Q: What does DFT-r2SCAN give for a Ga atom (bonded to 4 O; 2.91 Å from the defect) at an O vacancy holding two H (charge 0; as two H on metals; the missing O was bonded to 2 In and 1 Ga; nearest metals Ga at 2.0 Å, In at 2.0 Å, In at 2.2 Å, Ga at 3.2 Å and Ga at 3.4 Å) in amorphous mixed oxide of indium, gallium and zinc in the atomic proportions 3:2:1 (remark: not checked against measurements; a learned potential made the glass; with the core hole its sign may differ)?
A: The initial-state Ga 1s core-level binding energy shift relative to the Ga average in the defect-free film is -0.30 eV and the ΔEB(Ga 1s, initial state) with respect to the same site in the defect-free cell is -0.20 eV.

Task: estimate the DFT-r2SCAN result for a Ga atom (bonded to 4 O; to 5 O without the defect; 1.92 Å from the defect) at an O vacancy (charge +2; the missing O was bonded to 2 Ga and 2 Zn; nearest metals Ga at 1.9 Å, Zn at 2.2 Å, Zn at 2.3 Å, Ga at 3.3 Å and Zn at 3.6 Å) in gallium zinc oxide (amorphous, 1 Ga per 1 Zn) (remark: not checked against measurements; a learned potential made the glass; includes a lasting rearrangement of the glass; without the cell's charged background, about 0.2 eV higher per unit of positive charge; with the core hole its sign may differ).
Answer: initial-state Ga 1s core-level binding energy shift relative to the Ga average in the defect-free film 0.59 eV and ΔEB(Ga 1s, initial state) with respect to the same site in the defect-free cell 0.51 eV

Task: estimate the DFT-r2SCAN result for a Ga atom (bonded to 4 O; 2.39 Å from the defect) at interstitial H (charge -1; as a hydroxyl; nearest metals Zn at 2.2 Å, Zn at 2.4 Å, Ga at 2.4 Å, Zn at 2.7 Å and Zn at 2.8 Å) in amorphous mixed oxide of indium, gallium and zinc in the atomic proportions 1:3:6 (remark: not checked against measurements; a learned potential made the glass; metals trap two of the electrons, and in HSE06 such forms are almost never as stable as charge +1; includes a lasting rearrangement of the glass; without the cell's charged background, about 0.2 eV higher per unit of positive charge; with the core hole its sign may differ).
Answer: initial-state Ga 1s core-level binding energy shift relative to the Ga average in the defect-free film 0.42 eV and ΔEB(Ga 1s, initial state) with respect to the same site in the defect-free cell 0.33 eV

Q: What does DFT-r2SCAN give for a Ga atom (bonded to 5 O; to 4 O without the defect; 3.61 Å from the defect) at interstitial H (charge +1; as a hydroxyl; nearest metals Ga at 2.3 Å, Ga at 2.4 Å, Ga at 2.7 Å, Ga at 2.9 Å and Ga at 3.1 Å) in amorphous Ga-Zn oxide (Ga:Zn = 5:1) (remark: not checked against measurements; a learned potential made the glass; without the cell's charged background, about 0.2 eV higher per unit of positive charge; with the core hole its sign may differ)?
A: The initial-state Ga 1s core-level binding energy shift relative to the Ga average in the defect-free film is 0.21 eV and the ΔEB(Ga 1s, initial state) with respect to the same site in the defect-free cell is -0.04 eV.

Q: What does DFT-r2SCAN give for a Ga atom (with a share of the trapped electrons; neighbours O at 1.88, 1.92 and 1.96 Å; nearest metal In at 2.77 Å; 1.6 Å from the defect) at an O vacancy (charge 0; the missing O was bonded to 2 In and 1 Ga; nearest metals Ga at 1.6 Å, In at 2.0 Å, In at 2.6 Å, In at 3.1 Å and In at 3.4 Å) in indium gallium oxide (amorphous, 2 In per 1 Ga) (remark: not checked against measurements; a learned potential made the glass; with the core hole its sign may differ)?
A: The initial-state Ga 1s core-level binding energy shift relative to the Ga average in the defect-free film is 0.15 eV and the ΔEB(Ga 1s, initial state) with respect to the same site in the defect-free cell is 0.19 eV.

Task: estimate the DFT-r2SCAN result for a Ga atom (bonded to 4 O; 2.96 Å from the defect) at an O vacancy (charge +2; the missing O was bonded to 2 Ga and 1 Zn; nearest metals Ga at 1.6 Å, Ga at 2.4 Å, Zn at 2.7 Å, Ga at 3.0 Å and Ga at 3.5 Å) in amorphous mixed oxide of indium, gallium and zinc in the atomic proportions 1:4:1 (remark: not checked against measurements; a learned potential made the glass; includes a lasting rearrangement of the glass; without the cell's charged background, about 0.2 eV higher per unit of positive charge; with the core hole its sign may differ).
Answer: initial-state Ga 1s core-level binding energy shift relative to the Ga average in the defect-free film 0.10 eV and ΔEB(Ga 1s, initial state) with respect to the same site in the defect-free cell 0.30 eV

Task: estimate the DFT-r2SCAN result for a Ga atom (neighbours O at 1.83, 1.87, 1.87 and 2.29 Å; H at 1.73 Å; nearest metal Ga at 3.09 Å; 1.73 Å from the defect) at an O vacancy holding two H (charge +2; as one H on metal and a hydroxyl; the missing O was bonded to 3 Ga; nearest metals Ga at 1.9 Å, Ga at 2.0 Å, Ga at 2.4 Å, In at 3.3 Å and Ga at 3.3 Å) in indium gallium oxide (amorphous, 1 In per 1 Ga) (remark: not checked against measurements; a learned potential made the glass; without the cell's charged background, about 0.2 eV higher per unit of positive charge; with the core hole its sign may differ).
Answer: initial-state Ga 1s core-level binding energy shift relative to the Ga average in the defect-free film 0.80 eV and ΔEB(Ga 1s, initial state) with respect to the same site in the defect-free cell 0.73 eV

Q: What does DFT-r2SCAN give for a Ga atom (bonded to 5 O; 3.07 Å from the defect) at interstitial H (charge +1; as a hydroxyl; nearest metals Ga at 2.4 Å, Ga at 2.4 Å, Ga at 3.0 Å, Ga at 3.1 Å and In at 3.4 Å) in indium gallium oxide (amorphous, 1 In per 2 Ga) (remark: not checked against measurements; a learned potential made the glass; without the cell's charged background, about 0.2 eV higher per unit of positive charge; with the core hole its sign may differ)?
A: The initial-state Ga 1s core-level binding energy shift relative to the Ga average in the defect-free film is 0.17 eV and the ΔEB(Ga 1s, initial state) with respect to the same site in the defect-free cell is 0.05 eV.

Q: What does DFT-r2SCAN give for a Ga atom (bonded to 5 O; 3.28 Å from the defect) at an O vacancy holding two H (charge +2; as one H on metal and a hydroxyl; the missing O was bonded to 3 In and 1 Zn; nearest metals In at 2.1 Å, In at 2.3 Å, Zn at 2.3 Å, In at 2.6 Å and Ga at 3.3 Å) in amorphous mixed oxide of indium, gallium and zinc in the atomic proportions 4:1:1 (remark: not checked against measurements; a learned potential made the glass; without the cell's charged background, about 0.2 eV higher per unit of positive charge; with the core hole its sign may differ)?
A: The initial-state Ga 1s core-level binding energy shift relative to the Ga average in the defect-free film is -0.21 eV and the ΔEB(Ga 1s, initial state) with respect to the same site in the defect-free cell is 0.07 eV.

Task: estimate the DFT-r2SCAN result for a Ga atom (bonded to 4 O; 2.62 Å from the defect) at interstitial H (charge +1; as a hydroxyl; nearest metals Ga at 2.3 Å, Zn at 2.4 Å, Ga at 2.4 Å, Ga at 2.6 Å and Zn at 2.7 Å) in gallium zinc oxide (amorphous, 1 Ga per 2 Zn) (remark: not checked against measurements; a learned potential made the glass; without the cell's charged background, about 0.2 eV higher per unit of positive charge; with the core hole its sign may differ).
Answer: initial-state Ga 1s core-level binding energy shift relative to the Ga average in the defect-free film -0.28 eV and ΔEB(Ga 1s, initial state) with respect to the same site in the defect-free cell 0.05 eV

Q: What does DFT-r2SCAN give for a Ga atom (bonded to 4 O; 3.60 Å from the defect) at an O vacancy holding one H (charge +1; as H on metal; the missing O was bonded to 1 In and 2 Ga; nearest metals Ga at 1.7 Å, In at 2.2 Å, Ga at 2.8 Å, Ga at 3.0 Å and Ga at 3.3 Å) in indium gallium oxide (amorphous, 1 In per 5 Ga) (remark: not checked against measurements; a learned potential made the glass; includes a lasting rearrangement of the glass; without the cell's charged background, about 0.2 eV higher per unit of positive charge; with the core hole its sign may differ)?
A: The initial-state Ga 1s core-level binding energy shift relative to the Ga average in the defect-free film is 0.26 eV and the ΔEB(Ga 1s, initial state) with respect to the same site in the defect-free cell is 0.06 eV.

Task: estimate the DFT-r2SCAN result for a Ga atom (neighbours O at 1.82, 1.82, 1.84 and 1.93 Å; nearest metal Zn at 2.82 Å; 3.68 Å from the defect) at an O vacancy (charge +2; the missing O was bonded to 1 In, 1 Ga and 2 Zn; nearest metals Ga at 2.0 Å, Zn at 2.1 Å, Zn at 2.5 Å, In at 2.7 Å and Ga at 3.5 Å) in amorphous mixed oxide of indium, gallium and zinc in the atomic proportions 1:3:2 (remark: not checked against measurements; a learned potential made the glass; includes a lasting rearrangement of the glass; without the cell's charged background, about 0.2 eV higher per unit of positive charge; with the core hole its sign may differ).
Answer: initial-state Ga 1s core-level binding energy shift relative to the Ga average in the defect-free film 0.21 eV and ΔEB(Ga 1s, initial state) with respect to the same site in the defect-free cell 0.98 eV

Q: What does DFT-r2SCAN give for a Ga atom (bonded to 4 O; 3.15 Å from the defect) at an O vacancy (charge +2; the missing O was bonded to 3 Ga; nearest metals Ga at 1.9 Å, Ga at 1.9 Å, Ga at 2.0 Å, Ga at 3.1 Å and Ga at 3.2 Å) in am-Ga2O3 (remark: not checked against measurements; a learned potential made the glass; without the cell's charged background, about 0.2 eV higher per unit of positive charge; with the core hole its sign may differ)?
A: The initial-state Ga 1s core-level binding energy shift relative to the Ga average in the defect-free film is -0.06 eV and the ΔEB(Ga 1s, initial state) with respect to the same site in the defect-free cell is 0.04 eV.

Task: estimate the DFT-r2SCAN result for a Ga atom (bonded to 4 O; 3.51 Å from the defect) at an O vacancy (charge +2; the missing O was bonded to 2 In, 1 Ga and 1 Zn; nearest metals Ga at 1.6 Å, Zn at 1.9 Å, In at 2.5 Å, In at 2.7 Å and In at 3.3 Å) in amorphous mixed oxide of indium, gallium and zinc in the atomic proportions 2:1:2 (remark: not checked against measurements; a learned potential made the glass; includes a lasting rearrangement of the glass; without the cell's charged background, about 0.2 eV higher per unit of positive charge; with the core hole its sign may differ).
Answer: initial-state Ga 1s core-level binding energy shift relative to the Ga average in the defect-free film 0.16 eV and ΔEB(Ga 1s, initial state) with respect to the same site in the defect-free cell 0.05 eV

Q: What does DFT-r2SCAN give for a Ga atom (bonded to 5 O; 2.70 Å from the defect) at interstitial H (charge -1; as a hydroxyl; nearest metals Ga at 2.4 Å, Zn at 2.5 Å, Zn at 2.6 Å, Zn at 2.6 Å and Ga at 2.7 Å) in amorphous Ga-Zn oxide (Ga:Zn = 2:1) (remark: not checked against measurements; a learned potential made the glass; metals trap two of the electrons; includes a lasting rearrangement of the glass; without the cell's charged background, about 0.2 eV higher per unit of positive charge; with the core hole its sign may differ)?
A: The initial-state Ga 1s core-level binding energy shift relative to the Ga average in the defect-free film is 0.20 eV and the ΔEB(Ga 1s, initial state) with respect to the same site in the defect-free cell is 0.12 eV.

Task: estimate the DFT-r2SCAN result for a Ga atom (bonded to 4 O; 2.44 Å from the defect) at interstitial H (charge +1; as a hydroxyl; nearest metals Zn at 2.4 Å, Ga at 2.4 Å, In at 2.4 Å, Zn at 2.6 Å and In at 2.7 Å) in amorphous In-Ga-Zn oxide (In:Ga:Zn = 2:1:3) (remark: not checked against measurements; a learned potential made the glass; includes a lasting rearrangement of the glass; without the cell's charged background, about 0.2 eV higher per unit of positive charge; with the core hole its sign may differ).
Answer: initial-state Ga 1s core-level binding energy shift relative to the Ga average in the defect-free film -0.26 eV and ΔEB(Ga 1s, initial state) with respect to the same site in the defect-free cell -0.06 eV